Simulation summary

AgBr [F-43m, cubic], biaxially strained by +1.5% in the (001) plane; LDA; hole conductivity effective mass (directional harmonic mean): 0.505 m0 [experimental value: unstrained AgBr (Fm-3m): hole mass = 0.79 m_e (single crystal, polaron mass; one of two values from band anisotropy, cyclotron resonance)]
InAlO3 [R3c]; PBEsol (remark: doubtful); hole conductivity effective mass (directional harmonic mean): 2.553 m0
Gd2O2Se [P-3m1, trigonal]; PBE; hole conductivity effective mass (directional harmonic mean): 0.650 m0; maximum local spin moment: 6.770 μ_B
Ti3GeO8 [P3m1], +2% biaxial strain in the (11-20) plane, other dimensions held; optB88-vdW (remark: doubtful); hole conductivity effective mass (directional harmonic mean): 1.839 m0